First-principles data

crystal, system, theory, remark, "binding energy of the Ir 4f7/2 photoemission line (zero at the Fermi level, calibrated using one measured line) [eV]", Ir 4f7/2 BE shift from the substrate signal [eV]
clean Ir(111), "surface Ir atom (bonded to 9 Ir, and to O of the adsorbate; level with the adsorbate-free surface's top heavy atom; one of 3 alike) beside intact adsorbed Ir(acac)3, coverage 0.63 per nm²", PBEsol ΔSCF on r2SCAN+rVV10 geometries, "its lab check passed, but had no case like this", 60.72, -0.08